Task: estimate the DD-r²SCAN result for P on C's site next to Ti on Si's site in 4H-SiC (space group P63mc) (on the quasi-cubic site of C and the quasi-cubic site of Si, net spin 0 μB at charge +1 and 1 μB at charge 0) (remark: such values missed their lab check).
Answer: vertical transition energy for radiative electron capture, initial charge state +1 0.65 eV, vertical photoionization energy for electron emission from charge state 0 1.41 eV, vertical emission energy for recombination of a valence band hole with the defect in charge state 0 2.09 eV and vertical optical ionization energy, hole to the valence band, initial charge state +1 2.85 eV

Q: What does r²SCAN give for Pd on the Ga site in GaAs (net spin moment: 3 μB for charge 0, 2 μB for charge -1) (remark: the spin is unsure; such energies were too low in their lab check)?
A: The vertical transition energy for radiative electron capture, initial charge state 0 is 0.41 eV, the vertical photoionization energy for electron emission from charge state -1 is 0.66 eV, the vertical emission energy for recombination of a valence band hole with the defect in charge state -1 is 0.30 eV and the vertical optical ionization energy, hole to the valence band, initial charge state 0 is 0.55 eV.

Task: estimate the r²SCAN result for an In self-interstitial in InP (net spin moment: 0 μB for charge +3, 1 μB for charge +2) (remark: such energies were too low in their lab check).
Answer: vertical transition energy for radiative electron capture, initial charge state +3 0.52 eV, vertical photoionization energy for electron emission from charge state +2 0.84 eV, vertical emission energy for recombination of a valence band hole with the defect in charge state +2 0.20 eV and vertical optical ionization energy, hole to the valence band, initial charge state +3 0.51 eV

Task: estimate the HISS result for a defect pair of Ca on the Ga site and the Ga vacancy in beta-Ga$_2$O$_3$ (space group C2/m, No. 12) (4-fold O-coordinated Ga site (mean distance 1.84 Å) and 6-fold O-coordinated Ga site (mean distance 2.00 Å), total magnetic moment 0 μB for q = -2 and 1 μB for q = -3, metastable configuration for q = -2) (remark: one charge is never the lowest (negative U); may be a broken-symmetry spin state; the pair isn't bound at some charges; an unsure charge correction; the host also self-traps holes; such values missed their lab check).
Answer: vertical emission energy for recombination of a valence band hole with the defect in charge state -3 0.87 eV and vertical optical ionization energy, hole to the valence band, initial charge state -2 3.82 eV